Simulation summary

compound	symmetry	theory	result	lab value
Fe$_{10}$B$_{3}$	C2/c, monoclinic	r²SCAN	mass density 7.44 g/cm3; signed distance to the hull of all other phases (positive above) 59 meV atom⁻¹; cohesive energy of the solid 5.13 eV per atom; DOS at E$_{F}$ 0.41 per eV per atom	-
CuCsF$_{4}$	P$\bar{6}$2m, hexagonal	r²SCAN	mass density 4.53 g/cm3; signed distance to the hull of all other phases (positive above) -32 meV atom⁻¹; cohesive energy of the solid 3.56 eV per atom	-
Sc$_{2}$Ba$_{2}$O$_{5}$	I4$_{1}$22, tetragonal	r²SCAN	mass density 5.16 g/cm3; cohesive energy of the solid 6.30 eV per atom	-
MgAl2O4	Imma	r²SCAN	mass density 3.64 g/cm3; cohesive energy of the solid 6.11 eV per atom	MgAl2O4 (Fd-3m): density = 3.58 g/cm³ (293 K), cohesive energy = 6.101 eV per atom
Ru$_{6}$Ca$_{3}$B$_{5}$	P$\bar{6}$m2, hexagonal	r²SCAN	mass density 6.70 g/cm3; cohesive energy of the solid 5.67 eV per atom; DOS at E$_{F}$ 0.53 per eV per atom	-
PdAg$_{2}$O$_{2}$	Immm, orthorhombic	r²SCAN+rVV10	mass density 8.81 g/cm3; signed distance to the hull of all other phases (positive above) 29 meV atom⁻¹; cohesive energy of the solid 3.64 eV per atom	-
thulium oxide iodide	P4/nmm, tetragonal	PBE	mass density 6.62 g/cm3; signed distance to the hull of all other phases (positive above) -80 meV atom⁻¹	-
CsLiMn2As2	P4/nmm	r²SCAN+rVV10	mass density 4.81 g/cm3; signed distance to the hull of all other phases (positive above) 6 meV atom⁻¹; cohesive energy of the solid 3.26 eV per atom	-
N$_{2}$H$_{4}$Se$_{6}$Br$_{4}$	P$\bar{1}$, triclinic	r²SCAN+D4	mass density 3.89 g/cm3	-
nickel(IV) fluoride	C2/m, monoclinic	r²SCAN	mass density 3.84 g/cm3; cohesive energy of the solid 3.15 eV per atom	-
wurtzite-derived Mg$_{2}$SbN$_{3}$	-	r²SCAN+rVV10	mass density 4.38 g/cm3; cohesive energy of the solid 4.05 eV per atom	-
AcLuO$_{3}$	Imma, orthorhombic	LDA	mass density 10.21 g/cm3	-
VInI$_{3}$	R3c, rhombohedral	r²SCAN+U+rVV10	mass density 5.17 g/cm3; signed distance to the hull of all other phases (positive above) 112 meV atom⁻¹	-
cobalt disulphide	Pnnm, orthorhombic	r²SCAN	mass density 4.73 g/cm3; cohesive energy of the solid 4.00 eV per atom; DOS at E$_{F}$ 0.326 per eV per atom	CoS2 (Pa-3): density = 4.732 g/cm³
NaYTe2	I41/amd	r²SCAN+rVV10	mass density 4.98 g/cm3; signed distance to the hull of all other phases (positive above) 41 meV atom⁻¹; cohesive energy of the solid 4.16 eV per atom	-
Na4Fe5O10	P-1	r²SCAN+U	mass density 4.18 g/cm3; signed distance to the hull of all other phases (positive above) 31 meV atom⁻¹	-
Li3Fe3Sb2O12	P1	r²SCAN	mass density 5.00 g/cm3; signed distance to the hull of all other phases (positive above) 62 meV atom⁻¹; cohesive energy of the solid 4.57 eV per atom	-
FeCoRhAl	F-43m	PBE	mass density 7.99 g/cm3; cohesive energy of the solid 5.22 eV per atom; DOS at E$_{F}$ 0.34 per eV per atom	-
IrThI	P4/nmm, tetragonal	r²SCAN+rVV10	mass density 10.49 g/cm3; signed distance to the hull of all other phases (positive above) 80 meV atom⁻¹; cohesive energy of the solid 6.23 eV per atom; DOS at E$_{F}$ 0.43 per eV per atom	-
Al$_{4}$Au$_{3}$	I$\bar{4}$3d, cubic	PBE	mass density 9.51 g/cm3; cohesive energy of the solid 3.58 eV per atom; DOS at E$_{F}$ 0.30 per eV per atom	-
LaTeF	P4/nmm	r²SCAN+rVV10	mass density 6.77 g/cm3; cohesive energy of the solid 5.59 eV per atom	-
MoMg$_{2}$BaO$_{6}$	P$\bar{1}$, triclinic	r²SCAN	mass density 4.26 g/cm3; signed distance to the hull of all other phases (positive above) 114 meV atom⁻¹; cohesive energy of the solid 5.55 eV per atom	-
AuLaO	P4/nmm, tetragonal	r²SCAN+rVV10	mass density 9.59 g/cm3; signed distance to the hull of all other phases (positive above) 6 meV atom⁻¹; cohesive energy of the solid 6.03 eV per atom	-
HfPb$_{2}$O$_{4}$	C2/c, monoclinic	PBE	mass density 7.70 g/cm3; signed distance to the hull of all other phases (positive above) 37 meV atom⁻¹; cohesive energy of the solid 5.61 eV per atom	-
calcium magnesium silicide	Pnma, orthorhombic	r²SCAN	mass density 2.24 g/cm3; signed distance to the hull of all other phases (positive above) -80 meV atom⁻¹; cohesive energy of the solid 3.32 eV per atom	-
HgSrO$_{2}$	R$\bar{3}$m, rhombohedral	r²SCAN	mass density 6.58 g/cm3; cohesive energy of the solid 3.84 eV per atom	-
Sc(SO4)Cl	Pnma	r²SCAN+rVV10	mass density 2.69 g/cm3; cohesive energy of the solid 5.18 eV per atom	-
Ba3Ni2O4(PO4)2	C2/m	r²SCAN+U	mass density 4.92 g/cm3; signed distance to the hull of all other phases (positive above) 50 meV atom⁻¹; DOS at E$_{F}$ 0.38 per eV per atom	-
SrRh3Pb2	P6/mmm	r²SCAN	mass density 10.19 g/cm3; cohesive energy of the solid 4.25 eV per atom; DOS at E$_{F}$ 0.47 per eV per atom	-
Mn3AlC	Pm-3m	r²SCAN	mass density 5.46 g/cm3; signed distance to the hull of all other phases (positive above) -8 meV atom⁻¹; cohesive energy of the solid 4.36 eV per atom; DOS at E$_{F}$ 0.52 per eV per atom	-
LiCaFeF6	P-31c	r²SCAN	mass density 3.25 g/cm3; signed distance to the hull of all other phases (positive above) -8 meV atom⁻¹; cohesive energy of the solid 4.80 eV per atom	-
Zn$_{3}$Pt$_{4}$Li	Pmmm, orthorhombic	r²SCAN	mass density 14.71 g/cm3; cohesive energy of the solid 4.21 eV per atom; DOS at E$_{F}$ 0.24 per eV per atom	-